Relaxed structures from a DFT study of Co substituting for Al at the coincidence interface of RhAl(110) with O-terminated α-quartz SiO2(0001)

They can include metastable forms and reference structures, such as a clean host or a free molecule. Learned potentials proposed many of the starting structures, and made any amorphous part.

A periodic cell (Al60CoO72Rh61Si30, net moment 3.2 μB), relaxed in r2SCAN with the first 38 atoms held:
224
Lattice="0 8.4245 0 -14.8926 0 0 0.5693 0.2004 23.4122" pbc="T T T"
Al -10.177 3.389 0.026
Al -4.3 7.672 0.021
Rh -2.67 1.131 0.125
Al -13.15 7.569 0.123
Rh -14.691 1.071 0.217
Rh -8.863 1.084 0.192
Rh -11.723 1.167 0.22
Rh -5.828 1.233 0.186
Rh -11.788 5.259 0.218
Rh -14.634 5.407 0.199
Rh -8.808 5.444 0.193
Rh -5.75 5.397 0.224
Rh -2.781 5.425 0.198
Si -7.641 7.001 20.704
Si -2.621 7.114 20.727
Si -10.2 2.523 20.787
Si -0.187 2.791 20.788
Si -5.125 2.963 20.756
Si -12.622 6.789 20.821
O -1.437 8.027 21.31
O -3.936 3.695 21.536
O -11.61 2.44 21.59
O -14.025 6.661 21.62
O -8.972 6.839 21.62
O -6.437 7.47 21.654
O -1.427 2.673 21.831
O -6.325 2.757 21.832
O -9.073 2.814 21.922
O -14.063 3.468 21.922
O -3.625 6.866 21.979
O -11.574 7.216 22.04
Al -0.347 7.653 22.608
Al -12.498 3.417 22.828
Al -9.851 7.687 22.899
Al -3.614 3.521 23.243
Al -6.742 3.625 23.315
Al -0.682 3.595 23.274
Al -6.664 7.776 23.361
Al -1.287 1.241 2.146
Al -7.276 1.262 2.139
Al -4.256 1.271 2.084
Rh -2.769 3.341 2.11
Rh -14.691 3.366 2.13
Al -7.252 5.486 2.133
Al -1.296 5.473 2.119
Al -13.203 1.261 2.172
Al -10.225 1.251 2.177
Rh -11.707 3.348 2.186
Rh -8.718 3.377 2.16
Rh -5.758 3.373 2.155
Al -13.199 5.451 2.197
Al -10.23 5.48 2.17
Al -4.263 5.47 2.155
Rh -14.704 7.542 2.192
Rh -11.681 7.567 2.185
Rh -8.728 7.583 2.189
Rh -5.755 7.598 2.162
Rh -2.79 7.598 2.166
Rh -2.782 1.28 4.247
Al -13.2 3.363 4.22
Al -10.224 3.373 4.227
Al -7.231 3.378 4.23
Al -4.267 3.368 4.2
Al -1.284 3.366 4.186
Rh -2.778 5.463 4.241
Al -13.198 7.575 4.214
Al -7.25 7.59 4.228
Al -4.259 7.591 4.214
Al -1.3 7.574 4.227
Rh -14.689 1.257 4.256
Rh -11.706 1.265 4.288
Rh -8.73 1.288 4.283
Rh -5.755 1.276 4.252
Rh -14.696 5.471 4.276
Rh -11.705 5.48 4.285
Rh -8.725 5.479 4.28
Rh -5.755 5.489 4.264
Al -10.201 7.582 4.255
Rh -14.687 3.37 6.31
Rh -11.704 3.381 6.341
Rh -8.732 3.39 6.347
Rh -5.756 3.386 6.336
Rh -2.784 3.374 6.3
Rh -14.676 7.583 6.324
Rh -11.71 7.589 6.343
Rh -5.776 7.595 6.319
Rh -2.777 7.584 6.302
Al -13.191 1.263 6.377
Al -10.212 1.274 6.402
Al -7.234 1.273 6.395
Al -4.285 1.259 6.374
Al -1.287 1.259 6.352
Al -13.196 5.48 6.386
Al -10.214 5.483 6.395
Al -7.238 5.492 6.4
Al -4.266 5.495 6.384
Al -1.297 5.48 6.372
Rh -8.727 7.599 6.354
Rh -14.665 1.252 8.421
Rh -11.702 1.283 8.44
Rh -2.767 1.251 8.379
Al -13.209 3.376 8.427
Al -7.248 3.38 8.442
Al -4.275 3.378 8.44
Al -1.291 3.35 8.377
Rh -14.681 5.482 8.421
Rh -2.774 5.474 8.408
Al -10.235 7.594 8.444
Co -4.301 7.585 8.434
Al -1.252 7.596 8.425
Rh -8.728 1.271 8.457
Rh -5.756 1.275 8.469
Al -10.214 3.382 8.484
Rh -11.708 5.469 8.458
Rh -8.727 5.508 8.45
Rh -5.761 5.491 8.48
Al -13.208 7.58 8.472
Al -7.202 7.612 8.524
Rh 0.125 3.401 10.34
Rh -11.772 3.279 10.404
Rh -8.712 3.34 10.4
Rh -5.753 3.304 10.433
Rh -2.79 3.419 10.372
Rh -11.741 7.55 10.392
Rh -8.78 7.542 10.406
Rh -2.754 7.473 10.355
Rh 0.184 7.443 10.481
Rh -5.679 7.599 10.563
Al -13.305 1.229 10.722
Al -4.102 1.226 10.683
Rh -1.351 1.243 10.66
Al -10.253 1.316 10.693
Al -7.258 5.578 10.657
Al -13.205 5.447 10.765
Al -1.324 5.403 10.821
Al -10.185 5.463 10.763
Al -7.182 1.254 10.918
Al -4.254 5.5 10.87
O -9.84 0.315 12.121
O -12.629 4.485 12.179
O -7.073 4.643 12.176
O -13.406 1.479 12.446
O -4.09 1.403 12.538
O -10.362 5.659 12.505
O -7.576 1.446 12.641
Al -4.01 3.236 12.649
Al -1.769 7.452 12.56
O -4.581 5.081 12.684
O -1.427 5.633 12.694
O -5.492 7.598 12.806
O -0.221 7.995 13.064
Si -8.762 0.587 13.324
Si -11.475 4.813 13.299
Si -6.056 4.811 13.406
Si -4.516 0.168 13.523
O -2.551 3.356 13.545
Si -13.962 0.556 13.625
O -10.749 3.499 13.912
Si -1.633 4.587 13.94
O -8.166 7.633 13.925
O -5.451 3.326 13.985
O -3.009 7.802 13.978
O -12.741 8.102 14.239
O -0.235 4.008 14.493
O -12.209 5.543 14.541
O -9.543 1.29 14.559
O -6.782 5.508 14.658
O 0.274 1.407 14.833
O -4.935 0.931 14.897
O -2.331 5.494 15.095
Si -10.293 2.582 15.153
Si -7.717 6.758 15.186
Si -12.642 6.89 15.297
Si -5.357 2.411 15.384
Si -0.174 2.767 15.541
Si -2.788 6.98 15.463
O -11.615 2.213 16.012
O -6.805 2.409 16.031
O -9.062 6.328 15.986
O -14.086 6.723 16.014
O -4.217 6.956 16.146
O -1.631 2.564 16.205
O -9.261 3.297 16.188
O -4.233 3.061 16.337
O -6.785 7.539 16.254
O -1.641 7.675 16.348
O -11.547 7.198 16.435
O -14.013 3.15 16.689
Si -7.918 3.016 17.037
Si -10.089 6.968 17.07
Si -0.265 7.217 17.107
Si -5.45 7.342 17.132
Si -12.528 2.814 17.196
Si -2.85 2.922 17.187
O -7.4 4.409 17.646
O -9.599 8.414 17.585
O -11.932 4.19 17.783
O -5.15 0.318 17.872
O 0.27 8.491 17.945
O -2.547 4.301 17.975
O -0.541 5.988 18.111
O -5.564 6.145 18.198
O -2.984 1.733 18.264
O -8.109 1.984 18.258
O -12.601 1.724 18.383
O -10.188 6.013 18.378
Si -8.858 0.682 18.837
Si -6.464 4.969 18.838
Si -4.047 0.753 18.981
Si -11.105 4.845 18.998
Si -1.427 4.938 18.956
Si -13.62 0.681 19.055
O -5.543 3.787 19.42
O -0.461 3.773 19.543
O -3.301 7.838 19.457
O -7.824 8.071 19.497
O -10.193 3.739 19.718
O -12.719 7.943 19.712
O -9.901 1.146 19.992
O -7.358 5.555 20.036
O -12.137 5.431 20.114
O 0.428 1.423 20.218
O -4.717 1.479 20.239
O -2.107 5.675 20.203

A periodic cell (Al60CoO72Rh61Si30, net moment 3.3 μB), relaxed in r2SCAN with the first 38 atoms held:
224
Lattice="0 8.4245 0 -14.8926 0 0 0.5693 0.2004 23.4122" pbc="T T T"
Al -10.177 3.389 0.026
Al -4.3 7.672 0.021
Rh -2.67 1.131 0.125
Al -13.15 7.569 0.123
Rh -14.691 1.071 0.217
Rh -8.863 1.084 0.192
Rh -11.723 1.167 0.22
Rh -5.828 1.233 0.186
Rh -11.788 5.259 0.218
Rh -14.634 5.407 0.199
Rh -8.808 5.444 0.193
Rh -5.75 5.397 0.224
Rh -2.781 5.425 0.198
Si -7.641 7.001 20.704
Si -2.621 7.114 20.727
Si -10.2 2.523 20.787
Si -0.187 2.791 20.788
Si -5.125 2.963 20.756
Si -12.622 6.789 20.821
O -1.437 8.027 21.31
O -3.936 3.695 21.536
O -11.61 2.44 21.59
O -14.025 6.661 21.62
O -8.972 6.839 21.62
O -6.437 7.47 21.654
O -1.427 2.673 21.831
O -6.325 2.757 21.832
O -9.073 2.814 21.922
O -14.063 3.468 21.922
O -3.625 6.866 21.979
O -11.574 7.216 22.04
Al -0.347 7.653 22.608
Al -12.498 3.417 22.828
Al -9.851 7.687 22.899
Al -3.614 3.521 23.243
Al -6.742 3.625 23.315
Al -0.682 3.595 23.274
Al -6.664 7.776 23.361
Al -1.285 1.241 2.146
Al -7.277 1.261 2.139
Al -4.255 1.269 2.084
Rh -2.769 3.341 2.111
Rh -14.69 3.366 2.127
Al -7.254 5.485 2.132
Al -1.295 5.472 2.119
Al -13.203 1.261 2.172
Al -10.227 1.251 2.178
Rh -11.707 3.348 2.184
Rh -8.718 3.376 2.161
Rh -5.757 3.372 2.156
Al -13.199 5.451 2.197
Al -10.232 5.479 2.171
Al -4.261 5.47 2.155
Rh -14.702 7.541 2.191
Rh -11.682 7.566 2.186
Rh -8.733 7.582 2.189
Rh -5.756 7.598 2.162
Rh -2.787 7.597 2.166
Al -13.2 3.363 4.223
Al -10.226 3.372 4.228
Al -7.232 3.377 4.229
Al -4.266 3.366 4.197
Al -1.279 3.365 4.184
Rh -2.776 5.465 4.245
Al -13.198 7.575 4.215
Al -7.255 7.589 4.222
Al -4.255 7.59 4.211
Al -1.294 7.573 4.23
Rh -14.688 1.259 4.253
Rh -11.706 1.267 4.286
Rh -8.732 1.287 4.283
Rh -5.755 1.271 4.255
Rh -2.78 1.277 4.25
Rh -14.694 5.467 4.272
Rh -11.707 5.476 4.285
Rh -8.726 5.479 4.28
Rh -5.756 5.491 4.267
Al -10.209 7.582 4.262
Rh -14.686 3.371 6.308
Rh -11.705 3.381 6.341
Rh -8.731 3.388 6.346
Rh -5.755 3.383 6.339
Rh -2.78 3.37 6.3
Rh -14.684 7.582 6.314
Rh -11.71 7.59 6.338
Rh -5.763 7.592 6.332
Rh -2.786 7.581 6.313
Al -13.189 1.253 6.389
Al -10.215 1.273 6.405
Al -7.236 1.272 6.39
Al -4.276 1.267 6.364
Al -1.284 1.257 6.352
Al -13.197 5.491 6.404
Al -10.219 5.484 6.397
Al -7.24 5.49 6.395
Al -4.263 5.479 6.368
Al -1.29 5.478 6.374
Rh -8.716 7.598 6.353
Rh -2.773 1.233 8.385
Rh -14.674 1.263 8.415
Al -1.277 3.349 8.38
Al -13.209 3.379 8.434
Al -7.255 3.38 8.438
Al -4.268 3.37 8.428
Rh -8.718 5.507 8.447
Rh -2.79 5.476 8.397
Rh 0.197 5.477 8.431
Al -10.244 7.596 8.437
Al -4.318 7.58 8.435
Al -1.217 7.595 8.431
Rh -11.697 1.289 8.451
Rh -8.717 1.27 8.457
Rh -5.75 1.262 8.456
Al -10.22 3.38 8.486
Rh -11.697 5.465 8.468
Rh -5.753 5.495 8.471
Co -13.207 7.58 8.504
Al -7.219 7.607 8.519
Rh -2.743 7.476 10.348
Rh -11.769 3.28 10.415
Rh -8.708 3.343 10.398
Rh -5.74 3.302 10.411
Rh -2.797 3.424 10.364
Rh 0.124 3.4 10.354
Rh -11.723 7.546 10.406
Rh -8.781 7.537 10.402
Rh 0.175 7.442 10.514
Rh -5.696 7.598 10.549
Al -13.295 1.221 10.71
Al -4.09 1.221 10.689
Al -10.247 1.322 10.691
Rh -1.35 1.252 10.666
Al -7.257 5.569 10.658
Al -1.32 5.394 10.827
Al -13.203 5.451 10.764
Al -10.18 5.454 10.768
Al -7.185 1.259 10.904
Al -4.254 5.508 10.869
O -9.842 0.309 12.117
O -12.626 4.486 12.178
O -7.087 4.651 12.186
O -13.402 1.494 12.435
O -4.089 1.413 12.54
O -10.363 5.667 12.508
O -7.577 1.446 12.629
Al -4.003 3.246 12.647
Al -1.777 7.455 12.563
O -4.587 5.084 12.679
O -1.44 5.639 12.702
O -5.47 7.601 12.8
O -0.204 7.993 13.008
Si -8.759 0.588 13.317
Si -11.475 4.818 13.3
Si -6.06 4.813 13.406
Si -4.509 0.177 13.526
Si -13.962 0.562 13.603
O -2.558 3.363 13.564
O -10.751 3.506 13.917
Si -1.638 4.593 13.95
O -8.158 7.637 13.922
O -5.452 3.33 13.984
O -2.998 7.815 13.985
O -12.749 8.11 14.233
O -0.237 4.011 14.496
O -12.214 5.551 14.537
O -9.539 1.294 14.55
O -6.777 5.514 14.662
O 0.24 1.4 14.803
O -4.932 0.937 14.899
O -2.327 5.504 15.106
Si -10.289 2.583 15.151
Si -7.717 6.762 15.186
Si -12.646 6.898 15.292
Si -5.356 2.418 15.383
Si -0.181 2.759 15.531
Si -2.787 6.989 15.471
O -11.607 2.205 16.012
O -6.803 2.412 16.031
O -9.065 6.333 15.981
O -14.09 6.73 16.01
O -4.22 6.965 16.146
O -1.633 2.561 16.206
O -9.259 3.298 16.188
O -4.234 3.067 16.338
O -6.788 7.543 16.257
O -11.549 7.208 16.428
O -1.642 7.683 16.358
O -14.01 3.125 16.675
Si -7.917 3.016 17.037
Si -10.093 6.97 17.066
Si -0.263 7.22 17.11
Si -5.452 7.345 17.134
Si -12.525 2.807 17.192
Si -2.85 2.924 17.188
O -7.401 4.41 17.647
O -9.601 8.414 17.587
O -11.94 4.188 17.779
O -5.152 0.32 17.876
O 0.275 8.493 17.946
O -2.544 4.303 17.973
O -0.537 5.989 18.111
O -5.563 6.145 18.196
O -2.987 1.736 18.265
O -8.108 1.983 18.257
O -12.596 1.724 18.386
O -10.195 6.009 18.37
Si -8.858 0.682 18.837
Si -6.463 4.969 18.838
Si -4.048 0.754 18.982
Si -11.11 4.842 18.993
Si -1.425 4.938 18.956
Si -13.617 0.682 19.057
O -5.542 3.786 19.419
O -0.46 3.773 19.542
O -3.301 7.838 19.456
O -7.824 8.069 19.495
O -10.197 3.737 19.714
O -12.716 7.943 19.713
O -9.9 1.146 19.993
O -7.357 5.555 20.037
O -12.139 5.431 20.111
O 0.43 1.424 20.218
O -4.717 1.478 20.241
O -2.106 5.676 20.203

A periodic cell (Al60CoO72Rh61Si30, net moment 2.8 μB), relaxed in r2SCAN with the first 38 atoms held:
224
Lattice="0 8.4245 0 -14.8926 0 0 0.5693 0.2004 23.4122" pbc="T T T"
Al -10.177 3.389 0.026
Al -4.3 7.672 0.021
Rh -2.67 1.131 0.125
Al -13.15 7.569 0.123
Rh -14.691 1.071 0.217
Rh -8.863 1.084 0.192
Rh -11.723 1.167 0.22
Rh -5.828 1.233 0.186
Rh -11.788 5.259 0.218
Rh -14.634 5.407 0.199
Rh -8.808 5.444 0.193
Rh -5.75 5.397 0.224
Rh -2.781 5.425 0.198
Si -7.641 7.001 20.704
Si -2.621 7.114 20.727
Si -10.2 2.523 20.787
Si -0.187 2.791 20.788
Si -5.125 2.963 20.756
Si -12.622 6.789 20.821
O -1.437 8.027 21.31
O -3.936 3.695 21.536
O -11.61 2.44 21.59
O -14.025 6.661 21.62
O -8.972 6.839 21.62
O -6.437 7.47 21.654
O -1.427 2.673 21.831
O -6.325 2.757 21.832
O -9.073 2.814 21.922
O -14.063 3.468 21.922
O -3.625 6.866 21.979
O -11.574 7.216 22.04
Al -0.347 7.653 22.608
Al -12.498 3.417 22.828
Al -9.851 7.687 22.899
Al -3.614 3.521 23.243
Al -6.742 3.625 23.315
Al -0.682 3.595 23.274
Al -6.664 7.776 23.361
Al -1.289 1.238 2.144
Al -7.28 1.26 2.138
Al -4.258 1.268 2.084
Rh -2.772 3.339 2.111
Rh -14.693 3.364 2.128
Al -7.256 5.483 2.131
Al -1.298 5.469 2.118
Al -10.228 1.249 2.177
Al -13.204 1.259 2.171
Rh -11.709 3.345 2.186
Rh -8.721 3.375 2.162
Rh -5.762 3.371 2.157
Al -13.2 5.448 2.196
Al -10.233 5.477 2.17
Al -4.265 5.467 2.154
Rh -14.705 7.539 2.189
Rh -11.683 7.564 2.185
Rh -8.733 7.58 2.188
Rh -5.76 7.597 2.162
Rh -2.793 7.595 2.163
Rh -2.786 1.274 4.247
Al -13.204 3.358 4.22
Al -10.229 3.369 4.229
Al -7.237 3.375 4.231
Al -4.274 3.364 4.196
Al -1.286 3.362 4.183
Rh -2.783 5.462 4.241
Al -13.201 7.571 4.211
Al -7.259 7.587 4.224
Al -4.264 7.588 4.208
Al -1.303 7.569 4.221
Rh -14.693 1.252 4.252
Rh -11.709 1.26 4.287
Rh -8.735 1.284 4.285
Rh -5.761 1.269 4.256
Rh -14.699 5.466 4.272
Rh -11.709 5.475 4.287
Rh -8.731 5.476 4.282
Rh -5.763 5.49 4.267
Al -10.206 7.578 4.255
Al -1.294 1.255 6.348
Rh -14.695 3.363 6.306
Rh -11.711 3.373 6.34
Rh -8.738 3.386 6.35
Rh -5.764 3.382 6.342
Rh -2.791 3.366 6.295
Rh -14.688 7.576 6.314
Rh -11.717 7.584 6.34
Rh -5.771 7.591 6.334
Rh -2.792 7.579 6.305
Al -13.196 1.257 6.373
Al -10.219 1.269 6.405
Al -7.244 1.27 6.394
Al -4.287 1.265 6.363
Al -13.205 5.471 6.39
Al -10.225 5.478 6.4
Al -7.248 5.488 6.398
Al -4.274 5.477 6.366
Al -1.302 5.471 6.364
Rh -8.729 7.595 6.356
Rh -2.786 1.233 8.378
Rh -14.675 1.25 8.407
Rh -11.712 1.279 8.44
Al -1.302 3.34 8.372
Al -13.209 3.375 8.432
Al -7.264 3.379 8.447
Al -4.275 3.369 8.433
Rh -2.799 5.478 8.384
Rh 0.193 5.466 8.426
Al -4.326 7.578 8.438
Al -1.256 7.588 8.409
Rh -8.729 1.267 8.463
Rh -5.759 1.263 8.458
Al -10.228 3.372 8.491
Rh -11.703 5.462 8.457
Rh -8.73 5.508 8.453
Rh -5.763 5.495 8.474
Al -13.216 7.556 8.459
Al -10.246 7.593 8.452
Al -7.227 7.607 8.525
Rh 0.101 3.393 10.339
Rh -2.749 7.48 10.349
Rh -11.788 3.279 10.429
Rh -8.724 3.346 10.403
Rh -5.746 3.304 10.414
Rh -2.804 3.447 10.37
Rh -8.788 7.541 10.413
Rh 0.162 7.479 10.434
Rh -11.77 7.572 10.383
Rh -1.328 1.259 10.643
Rh -5.703 7.606 10.551
Al -13.336 1.236 10.738
Al -4.079 1.228 10.692
Al -10.276 1.31 10.693
Co -13.294 5.421 10.732
Al -7.267 5.569 10.66
Al -1.304 5.419 10.823
Al -10.212 5.466 10.754
Al -7.191 1.268 10.916
Al -4.262 5.52 10.873
O -9.829 0.331 12.124
O -12.58 4.352 12.164
O -7.095 4.659 12.192
O -13.399 1.443 12.463
O -4.091 1.422 12.54
O -10.422 5.73 12.48
O -7.569 1.463 12.641
Al -1.744 7.494 12.567
Al -4.015 3.252 12.654
O -4.594 5.09 12.678
O -1.43 5.661 12.683
O -5.476 7.61 12.791
O -0.231 7.991 13.182
Si -8.756 0.608 13.33
Si -11.479 4.816 13.281
Si -6.065 4.822 13.409
Si -4.511 0.181 13.522
O -2.541 3.378 13.521
Si -13.951 0.556 13.67
O -10.666 3.566 13.925
Si -1.629 4.612 13.929
O -8.159 7.655 13.935
O -5.451 3.339 13.989
O -3.009 7.822 13.979
O -12.722 8.113 14.28
O -0.234 4.035 14.492
O -12.259 5.532 14.505
O -9.54 1.314 14.56
O -6.773 5.527 14.664
O -4.942 0.94 14.894
O 0.318 1.449 14.865
O -2.339 5.508 15.084
Si -10.282 2.611 15.157
Si -7.711 6.774 15.192
Si -12.648 6.87 15.301
Si -5.36 2.419 15.386
Si -2.786 6.994 15.46
Si -0.165 2.803 15.55
O -11.631 2.256 15.982
O -6.807 2.417 16.033
O -9.051 6.33 15.992
O -14.087 6.711 16.027
O -4.216 6.967 16.146
O -1.628 2.584 16.2
O -9.265 3.296 16.225
O -4.232 3.064 16.337
O -6.782 7.553 16.263
O -11.543 7.145 16.44
O -1.64 7.68 16.352
O -14.019 3.2 16.709
Si -7.912 3.015 17.052
Si -10.083 6.96 17.076
Si -0.266 7.218 17.112
Si -5.445 7.35 17.136
Si -12.53 2.835 17.189
Si -2.847 2.929 17.186
O -9.609 8.417 17.584
O -7.393 4.41 17.655
O -11.918 4.197 17.788
O -5.144 0.325 17.875
O 0.27 8.493 17.947
O -2.551 4.307 17.977
O -0.548 5.997 18.122
O -5.559 6.151 18.201
O -2.977 1.738 18.262
O -8.096 1.977 18.269
O -12.599 1.724 18.361
O -10.168 6.015 18.394
Si -8.861 0.68 18.836
Si -6.456 4.973 18.843
Si -13.614 0.685 19.049
Si -4.039 0.758 18.981
Si -11.094 4.849 19.004
Si -1.431 4.94 18.96
O -5.535 3.789 19.42
O -0.465 3.775 19.546
O -3.296 7.841 19.456
O -7.83 8.063 19.493
O -10.185 3.74 19.723
O -12.716 7.946 19.713
O -9.903 1.146 19.992
O -7.35 5.553 20.044
O -12.132 5.432 20.116
O 0.438 1.43 20.214
O -4.711 1.48 20.241
O -2.111 5.672 20.21

A periodic cell (Al60CoO72Rh61Si30, net moment 2.5 μB), relaxed in r2SCAN with the first 38 atoms held:
224
Lattice="0 8.4245 0 -14.8926 0 0 0.5693 0.2004 23.4122" pbc="T T T"
Al -10.177 3.389 0.026
Al -4.3 7.672 0.021
Rh -2.67 1.131 0.125
Al -13.15 7.569 0.123
Rh -14.691 1.071 0.217
Rh -8.863 1.084 0.192
Rh -11.723 1.167 0.22
Rh -5.828 1.233 0.186
Rh -11.788 5.259 0.218
Rh -14.634 5.407 0.199
Rh -8.808 5.444 0.193
Rh -5.75 5.397 0.224
Rh -2.781 5.425 0.198
Si -7.641 7.001 20.704
Si -2.621 7.114 20.727
Si -10.2 2.523 20.787
Si -0.187 2.791 20.788
Si -5.125 2.963 20.756
Si -12.622 6.789 20.821
O -1.437 8.027 21.31
O -3.936 3.695 21.536
O -11.61 2.44 21.59
O -14.025 6.661 21.62
O -8.972 6.839 21.62
O -6.437 7.47 21.654
O -1.427 2.673 21.831
O -6.325 2.757 21.832
O -9.073 2.814 21.922
O -14.063 3.468 21.922
O -3.625 6.866 21.979
O -11.574 7.216 22.04
Al -0.347 7.653 22.608
Al -12.498 3.417 22.828
Al -9.851 7.687 22.899
Al -3.614 3.521 23.243
Al -6.742 3.625 23.315
Al -0.682 3.595 23.274
Al -6.664 7.776 23.361
Al -1.285 1.246 2.147
Al -7.274 1.267 2.138
Al -4.252 1.274 2.085
Rh -2.765 3.346 2.116
Rh -14.688 3.37 2.132
Al -7.25 5.489 2.132
Al -1.294 5.477 2.119
Al -13.201 1.267 2.172
Al -10.223 1.256 2.176
Rh -11.704 3.352 2.188
Rh -8.714 3.381 2.162
Rh -5.753 3.377 2.159
Al -13.197 5.456 2.197
Al -10.228 5.484 2.17
Al -4.259 5.474 2.156
Rh -14.7 7.546 2.193
Rh -11.679 7.572 2.185
Rh -8.726 7.587 2.188
Rh -5.752 7.602 2.164
Rh -2.786 7.601 2.168
Al -13.197 3.371 4.224
Al -10.218 3.381 4.228
Al -7.224 3.385 4.233
Al -4.262 3.373 4.201
Al -1.276 3.372 4.189
Al -13.193 7.583 4.214
Al -7.248 7.596 4.223
Al -4.251 7.597 4.215
Al -1.295 7.58 4.229
Rh -14.684 1.264 4.259
Rh -11.7 1.273 4.289
Rh -8.725 1.295 4.283
Rh -5.75 1.278 4.258
Rh -2.775 1.283 4.255
Rh -14.691 5.478 4.278
Rh -11.7 5.488 4.286
Rh -8.719 5.487 4.281
Rh -5.75 5.499 4.271
Rh -2.772 5.473 4.252
Al -10.197 7.59 4.253
Rh -14.685 3.382 6.32
Rh -11.697 3.394 6.34
Rh -8.722 3.401 6.348
Rh -5.744 3.395 6.348
Rh -2.774 3.376 6.307
Rh -14.674 7.592 6.324
Rh -11.703 7.602 6.342
Rh -5.756 7.604 6.335
Rh -2.775 7.592 6.324
Al -13.184 1.276 6.375
Al -10.203 1.286 6.401
Al -7.229 1.285 6.392
Al -4.273 1.279 6.368
Al -1.279 1.27 6.36
Al -13.191 5.491 6.387
Al -10.206 5.495 6.393
Al -7.23 5.5 6.401
Al -4.257 5.488 6.377
Al -1.288 5.485 6.379
Rh -8.713 7.609 6.353
Rh -14.653 1.269 8.42
Rh -11.691 1.3 8.437
Rh -2.777 1.255 8.398
Al -13.195 3.393 8.426
Al -7.244 3.394 8.449
Al -1.288 3.357 8.408
Rh -14.675 5.501 8.431
Rh -2.777 5.485 8.403
Al -10.227 7.61 8.441
Al -4.318 7.591 8.438
Al -1.225 7.613 8.433
Rh -8.713 1.287 8.459
Rh -5.744 1.282 8.458
Al -10.203 3.398 8.483
Al -4.25 3.39 8.461
Rh -11.697 5.489 8.453
Rh -8.713 5.522 8.451
Rh -5.746 5.509 8.479
Al -13.193 7.597 8.469
Al -7.213 7.623 8.52
Rh 0.16 3.417 10.346
Rh -2.736 7.48 10.344
Rh -11.755 3.31 10.4
Rh -5.737 3.323 10.426
Rh -8.705 3.363 10.405
Rh -2.744 3.483 10.407
Rh -11.726 7.569 10.391
Rh -8.777 7.559 10.403
Rh 0.211 7.491 10.484
Rh -5.701 7.615 10.55
Al -4.089 1.245 10.663
Al -13.276 1.264 10.729
Al -10.244 1.343 10.683
Rh -1.321 1.263 10.656
Al -7.249 5.594 10.665
Al -13.185 5.478 10.765
Al -10.174 5.483 10.767
Al -1.264 5.451 10.814
Al -7.179 1.279 10.921
Al -4.253 5.539 10.975
O -9.858 0.332 12.108
O -12.622 4.515 12.181
O -7.062 4.655 12.166
O -3.963 1.266 12.466
O -13.307 1.517 12.455
O -10.36 5.695 12.504
O -7.61 1.482 12.629
Co -4.076 3.177 12.639
Al -1.755 7.519 12.567
O -4.593 5.193 12.748
O -1.338 5.729 12.681
O -5.545 7.626 12.787
O -0.203 8.104 13.004
O -2.329 3.352 13.219
Si -8.787 0.616 13.319
Si -11.467 4.845 13.302
Si -6.059 4.831 13.42
Si -4.515 0.146 13.5
Si -13.926 0.615 13.617
Si -1.586 4.602 13.85
O -10.732 3.538 13.915
O -8.19 7.672 13.928
O -3.017 7.761 13.968
O -5.57 3.366 14.053
O -12.748 8.121 14.251
O -9.579 1.31 14.549
O -0.21 4.079 14.518
O -12.201 5.569 14.544
O -6.822 5.552 14.641
O -4.93 0.955 14.846
O 0.295 1.466 14.813
O -2.418 5.405 15.004
Si -10.304 2.608 15.156
Si -7.739 6.789 15.183
Si -12.648 6.908 15.305
Si -5.389 2.413 15.382
Si -2.824 6.895 15.427
Si -0.18 2.812 15.532
O -11.642 2.251 15.995
O -9.084 6.352 15.983
O -14.092 6.723 16.011
O -6.811 2.332 16.091
O -1.658 2.582 16.144
O -4.253 6.918 16.112
O -9.263 3.29 16.203
O -4.25 3.053 16.332
O -6.805 7.56 16.261
O -1.667 7.572 16.318
O -11.565 7.219 16.453
O -14.046 3.163 16.716
Si -7.922 3.001 17.054
Si -10.103 6.98 17.077
Si -0.282 7.192 17.101
Si -5.46 7.339 17.118
Si -12.553 2.82 17.198
Si -2.858 2.924 17.161
O -7.392 4.402 17.639
O -9.609 8.423 17.599
O -5.124 0.311 17.849
O -11.953 4.185 17.802
O 0.227 8.481 17.939
O -2.542 4.3 17.954
O -0.526 5.971 18.12
O -2.967 1.735 18.244
O -5.573 6.154 18.198
O -8.136 2.003 18.301
O -12.621 1.7 18.358
O -10.199 6.012 18.377
Si -6.466 4.971 18.834
Si -8.869 0.684 18.853
Si -13.645 0.667 19.04
Si -4.034 0.757 18.964
Si -11.109 4.842 19.002
Si -1.433 4.93 18.952
O -5.542 3.797 19.427
O -0.47 3.769 19.546
O -3.293 7.846 19.457
O -7.827 8.075 19.502
O -10.193 3.735 19.715
O -12.741 7.93 19.7
O -9.916 1.132 20.012
O -7.365 5.556 20.032
O -12.131 5.427 20.128
O 0.425 1.423 20.211
O -4.713 1.486 20.218
O -2.117 5.674 20.196
